Computed values

Ti3GaAl2 (P2/m) was studied in DFT-LDA, where its DOS near E_F (about ±0.2 eV) equals 0.882 states/eV per atom. tetragonal O4 Ti1 V1 (I-4m2) was studied in DFT (PBEsol), where its DOS near E_F (about ±0.2 eV) equals 0.526 states/eV per atom, its spin polarization near the Fermi level equals 94.41 % and its maximum atom-resolved spin moment equals 0.953 μB. The (11-20) surface of trigonal Al3 Cu1 Pt1 (P3m1) (8.4 Å film) was studied in DFT (PBEsol), where its DOS near E_F (about ±0.2 eV) equals 0.288 states/eV per atom. The (100) surface of orthorhombic Si2 Ti1 Zr1 (Pmn21) (5.5 Å film) was studied in DFT (PBEsol), where its DOS near E_F (about ±0.2 eV) equals 0.551 states/eV per atom. Within DFT-LDA, the (11-20) surface of hexagonal Mo1 N2 W1 (P63/mmc) (4.2 Å film) is found to have a DOS near E_F (about ±0.2 eV) of 0.475 states/eV per atom. The (100) surface of orthorhombic Mo1 Ni1 Pt1 (Imm2) (6.7 Å film) was studied in r2SCAN meta-GGA, where its DOS near E_F (about ±0.2 eV) equals 0.976 states/eV per atom. The (11-20) surface of PbSn (R-3m) (5.1 Å film) was studied in DFT (PBEsol), where its DOS near E_F (about ±0.2 eV) equals 0.786 states/eV per atom. The (11-20) surface of hexagonal Al1 V1 (P-6m2) (6.8 Å film) was studied in DFT (PBE), where its DOS near E_F (about ±0.2 eV) equals 1.068 states/eV per atom.